Simulation summary

Mo2 Nb2 S5 Se3 (P3m1) ((0001) biaxial strain, ε = +0.8%) was studied in r²SCAN+D3(BJ), where its E(ε) − E(0) equals 1.707 meV per atom and its mean in-plane normal stress in the tension-positive convention equals 1.901 GPa.
As3 Sn4 (R-3m) (+1.2% uniaxial strain parallel to [1-100]) was studied in GGA-PBEsol, where its E(ε) − E(0) equals 0.790 meV per atom and its σ_uniaxial (tensile > 0) equals 0.843 GPa.
Within LCBOP (force field), lonsdaleite (C) (P63/mmc) (+2% biaxial strain in the (0001) plane) is found to have an E(ε) − E(0) of 16.94 meV per atom and a mean in-plane normal stress in the tension-positive convention of 22.97 GPa.
Ag3 Cu3 Sn2 (Pm) (-0.8% uniaxial strain parallel to [001]) was studied in PET-OMat-S (machine-learned potential), where its E(ε) − E(0) equals 0.144 meV per atom and its σ_uniaxial (tensile > 0) equals -0.358 GPa.
Within PET-MAD-S 1.6 (machine-learned potential), Ge1 N4 Si2 (P2_1/m) ((001) biaxial strain, ε = +0.8%) is found to have an E(ε) − E(0) of 1.882 meV per atom and a mean in-plane normal stress in the tension-positive convention of 3.298 GPa.
CrAu4 (I4/m) (+1% uniaxial strain along [100], other dimensions held) was studied in MACE-MPA-0 (machine-learned potential), where its E(ε) − E(0) equals 0.900 meV per atom and its σ_uniaxial (tensile > 0) equals 1.615 GPa.
Ge3 Se4 Sn1 (Pm) ((001) biaxial strain, ε = -3%) was studied in rev-vdW-DF2, where its E(ε) − E(0) equals 13.40 meV per atom and its mean in-plane normal stress in the tension-positive convention equals -2.826 GPa.
potassium stannate (K2SnO3) (Pnma) ((100) biaxial strain, ε = +1.5%) was studied in MACE-MPA-0 (machine-learned potential), where its E(ε) − E(0) equals 2.277 meV per atom and its mean in-plane normal stress in the tension-positive convention equals 1.267 GPa.